tetragonal AuPt3Zn4 (P4/mmm) was studied in HISS+SOC, where its average DOS within approximately ±0.2 eV of the Fermi level equals 0.208 states/eV per atom.

Within SevenNet-l3i5 (machine-learned potential), tetragonal Al5CuY (P4/mmm) is found to have a C44 of 33.41 GPa, a polycrystalline Poisson's ratio ν (Hill average) of 0.331, a longitudinal wave velocity of the polycrystalline aggregate of 5.782 km/s, a shear sound speed (polycrystalline) of 2.907 km/s and a θD from elastic constants of 369.9 K.

trigonal F6InSbV (P3) was studied in DFT (r2SCAN) (remark: doubtful: two programs disagree under PBEsol), where its average volume per atom equals 18.2 Å³/atom.

AgCu2I4 (P-42m) (-2.4% biaxial strain in the (001) plane) was studied in DFT (r2SCAN) (remark: doubtful: the average over energy may be far from the value at the Fermi level itself, and can even change the other way), where its average DOS within approximately ±0.2 eV of the Fermi level equals 0.748 states/eV per atom.

Within SevenNet-0 (machine-learned potential), tetragonal CoNdSi3 (I4mm) is found to have an average volume per atom of 16.4 Å³/atom.

Ti4WRu3 (P4/mmm) (on the lattice of Ti4WCo3) was studied in DFT-PBEsol (remark: without LO-TO splitting), where its highest phonon wavenumber at q = 0 (without LO–TO splitting) equals 414 cm-1.

monoclinic Pb3Se2Sn3Te4 (C2/m) was studied in HISS, where its calculated Eg (direct) equals 0.542 eV.

Zn5S2Se2Te (Imm2) was studied in PET-MAD-S 1.6 (machine-learned potential), where its formation enthalpy equals -0.85 eV/atom.

tetragonal B2La2N2NiPt (P-4m2) was studied in SCAN, where its average DOS within approximately ±0.2 eV of the Fermi level equals 0.354 states/eV per atom.

ScCdAlO4 (R3m) was studied in PET-OMAD-S (machine-learned potential), where its Hill-averaged shear modulus GH equals 37.94 GPa, its VRH-averaged elastic modulus E equals 105.7 GPa, its C11 equals 223.9 GPa, its C12 equals 119.3 GPa, its C13 equals 129.7 GPa and its C33 equals 295.4 GPa.

CGeV2 MAX phase (at 6 GPa) was studied in PET-OMat-S (machine-learned potential), where its average volume per atom equals 11.5 Å³/atom.

Within AM05, IrRh (P-6m2) is found to have an average DOS within approximately ±0.2 eV of the Fermi level of 1.377 states/eV per atom, a Fermi velocity averaged over the Fermi surface of 4.363 10⁵ m/s, an isotropically averaged Drude plasma energy of 8.301 eV, an ωp (basal plane) of 7.956 eV, a Drude plasma energy ħω_p along the c axis of 8.951 eV and an orientationally averaged ρλ figure of merit of 4.027 10⁻¹⁶ Ω m².